HfCl4 adsorbed on a full inhibitor layer of benzotriazole (bound by benzotriazole + OH* → C6H4N3* + H2O; 2.1 per nm²), less one molecule per cell, on amorphous SiO₂ surface bearing 4.1 OH groups per nm² (1.45 nm² supercell) was studied in transition-state theory on rev-vdW-DF2//r2SCAN+rVV10 (remark: not checked against measurements; one patch of a glass that a learned potential made; the reference layer relaxed to a lower form; the slab has a lower form; with estimated vibrations), where its activation energy of non-dissociative desorption at 250 °C (Arrhenius) equals 1.14 eV, its 150 °C rate constant for desorption as the intact molecule, as log10(k/s⁻¹) equals 3.5, its 250 °C rate constant for desorption as the intact molecule, as log10(k/s⁻¹) equals 6.1 and its 350 °C rate constant for desorption as the intact molecule, as log10(k/s⁻¹) equals 7.9.